Calculated properties

1. Zr$_{2}$Ga$_{6}$C (space group Fm$\bar{3}$m, No. 225): PBEsol energy of formation 0.06 eV per atom
2. PdNiSi$_{4}$ (space group R$\bar{3}$m, No. 166): r2SCAN+rVV10 volume 14.4 Å³ per atom